DFT results

interstitial H in amorphous InGaZnO4 of low density (5.53 g/cm³), charge 0, with H bonded to Zn at 1.73 Å, Zn at 1.76 Å, and 2.38 Å from the nearest O by r²SCAN (remark: a learned potential made the glass) → Bader charge of H -0.25 e
an O vacancy holding one H in amorphous In-Sn-Zn oxide (In:Sn:Zn = 3:1:2), charge 0, with H bonded to Sn at 1.86 Å, In at 2.36 Å, and 2.67 Å from the nearest O by r²SCAN (remark: a learned potential made the glass) → Bader charge of H -0.49 e
TiSi2 (Cmcm), interstitial H atom (H_i), alternative low-energy configuration, H coordinated to 2 Si and 2 Ti, 1.56 Å from the closest Si site of the defect-free lattice by r²SCAN → Bader charge on H -0.68 e, hydrogen atomic volume V from Bader partitioning 4.6 Å3
interstitial H in amorphous In-Zn oxide (In:Zn = 5:1), charge 0, with H bonded to In at 2.03 Å, In at 2.12 Å, and 2.20 Å from the nearest O by r²SCAN (remark: a learned potential made the glass) → Bader charge of H -0.17 e
H_i in a-In-Ga-Zn-O (In:Ga:Zn = 1:3:6), H bound to a pair of Zn atoms at distances of 1.66 and 1.73 Å, q = 0, no O closer to H than the one at 2.52 Å by r²SCAN (remark: a learned potential made the glass) → Bader charge of H -0.30 e
amorphous gallium zinc oxide (Ga:Zn = 1:1 in atomic ratio) with interstitial hydrogen, H bound to a pair of Zn atoms at distances of 1.77 and 1.87 Å, q = 0, no O closer to H than the one at 2.51 Å by r²SCAN (remark: a learned potential made the glass) → Bader charge of H -0.19 e
substitutional hydrogen on an oxygen site, H_O, in amorphous indium gallium zinc oxide (In:Ga:Zn = 1:2:1), charge 0, with H bonded to In at 1.79 Å, Ga at 2.02 Å, Zn at 2.04 Å, and 2.37 Å from the nearest O by r²SCAN (remark: a learned potential made the glass) → Bader charge of H -0.44 e